- rhombohedral Sc4Au3In (R-3m, no. 166), under biaxial strain of +2% in the (10-10) plane: SOGGA density of states within about 0.2 eV of the Fermi level 0.823 states/eV per atom, energy relative to the unstrained cell 7.589 meV/atom, mean in-plane stress, positive in tension 3.032 GPa
- trigonal Cs2LiInCl6 (P-3m1, no. 164): r2SCAN+D3(BJ)-ATM formation energy -2.03 eV per atom
- tetragonal Ga7As6N (I-4m2, no. 119): PBEsol bulk modulus 77 GPa
- trigonal CaBiAsO6 (P312, no. 149): r2SCAN (remark: without LO-TO splitting) highest zone-center phonon 663 cm⁻¹
- rhombohedral IrPt (R-3m, no. 166): LDA volume 14.4 Å³ per atom
- cubic Fe2Ni (Fd-3m, no. 227): PBEsol+DMFT largest lasting moment of a d shell in the paramagnet 1.593 μB, largest instantaneous moment of a d shell 2.234 μB
- tetragonal AuInSn2 (P4/mmm, no. 123): PBEsol formation energy -0.07 eV per atom
- orthorhombic MnCo4InGa2 (Pmmm, no. 47): PBEsol+DMFT largest lasting moment of a d shell in the paramagnet 3.284 μB, largest instantaneous moment of a d shell 3.497 μB
- tetragonal ordered Hf1.5Zr1.5Rh2Cu (I4/mmm, no. 139): PET-MAD-S 1.6 (machine-learned potential) bulk modulus 136 GPa
- rhombohedral Hg7S3SeTe3 (R3m, no. 160): PET-OMat-S (machine-learned potential) formation energy -0.12 eV per atom
- IrAsSe (P213): rev-vdW-DF2 volume 18.1 Å³ per atom
- monoclinic ordered ZnSiAs1.5P0.5 (C2, no. 5): r2SCAN density 4.420 g/cm³, mean distance to the nearest neighbour 2.329 Å, lattice constant a 12.11 Å, lattice constant b 5.557 Å, lattice constant c 5.538 Å, β of the conventional cell 116.9 °